Simulation summary

Task: estimate the r2SCAN+rVV10 on rev-vdW-DF2 geometries result for an ordered monolayer of the thiol C6H5F9S (R-SH → RS* + H*, R = 1H,1H,2H,2H-perfluorohexyl, H* on a surface anion) on pristine m-HfO<sub>2</sub>(-111) (remark: not checked against measurements; a small difference, which magnifies errors; at one density or more, protons moved, so the layer isn't quite the equation's product).
Answer: reaction energy per added molecule (on going from 2.29 to 3.44 per nm², negative if favourable) -1.3 eV

Q: What does r2SCAN+rVV10 give for an inhibitor layer of methoxytrimethylsilane (bound by SiMe3(OMe) + H* → SiC3H9* + CH4O) on OH-terminated amorphous SiO<sub>2</sub> (4.1 OH nm⁻²) (1.45 nm² cell) (remark: this method missed its lab check on layers' densities and losses; one patch of a glass that a learned potential made; the slab has a lower form; this layer may not form)?
A: The reaction energy per added molecule (from 0 to 0.7 per nm²) is -0.49 eV, the reaction energy per added molecule (from 0.7 to 1.4 per nm²) is -0.47 eV, the reaction energy per added molecule (from 1.4 to 2.1 per nm²) is -0.24 eV, the reaction energy per added molecule (from 2.1 to 2.8 per nm²) is -0.09 eV and the reaction energy per added molecule (from 2.8 to 3.4 per nm²) is 0.27 eV.

Task: estimate the BEEF-vdW on rev-vdW-DF2 geometries result for an ordered monolayer of the phosphonic acid C18H39O3P (R-PO(OH)2 → RPO3* + H2, R = octadecyl) on bare Cu(111) (remark: not checked against measurements; a small difference, which magnifies errors; at one density or more, includes a rearrangement of the surface).
Answer: reaction energy per added molecule (on going from 4.55 to 5.21 per nm², negative if favourable) 1.6 eV

Q: What does r2SCAN+rVV10 give for an inhibitor layer of imidazole (bound by imidazole → imidazole*) on OH-terminated amorphous Al<sub>2</sub>O<sub>3</sub> (7.2 OH nm⁻²) (1.11 nm² cell) (remark: this method missed its lab check on layers' densities and losses; one patch of a glass that a learned potential made; the slab has a lower form)?
A: The reaction energy per added molecule (from 0 to 0.9 per nm²) is -1.55 eV.

Q: What does BEEF-vdW on rev-vdW-DF2 geometries give for an ordered monolayer of the amine C12H27N (R-NH2 → RNH2*, R = dodecyl) on pristine Mo(110) (remark: not checked against measurements; a small difference, which magnifies errors)?
A: The reaction energy per added molecule (on going from 3.58 to 4.09 per nm², negative if favourable) is 0.1 eV and the reaction energy per added molecule (on going from 4.09 to 4.77 per nm², negative if favourable) is -2.3 eV.